3C-SiC (F-43m) with Zn on 1.56% of the C sites (7.6×10²⁰ cm⁻³), periodic array of neutral dopants, at the undoped r2SCAN lattice, no spin-orbit coupling by TASK on r2SCAN geometries (remark: not checked against measurements) => mean energy of the minority-spin Zn p level in the conduction band (above the valence band edge) 2.18 eV, bottom of the minority-spin Zn p level in the conduction band (above the valence band edge) 2.08 eV, top of the minority-spin Zn p level in the conduction band (above the valence band edge) 2.34 eV, filling of the minority-spin Zn p level in the conduction band 1.0 %, share on Zn of the minority-spin Zn p level in the conduction band 29 %